Formula  Symmetry  Functional  Real part of the dielectric constant at a wavelength of 633 nm  Imaginary part of the dielectric function at 633 nm
cubic VFeRuAl  F-43m  r2SCAN  49  53
triclinic MgZr6N  P-1  r2SCAN  -2.3  20
orthorhombic V2Rh3Ir3  Amm2  r2SCAN  8.5  61
monoclinic La6IrS5  C2/m  r²SCAN+rVV10  -0.18  3.3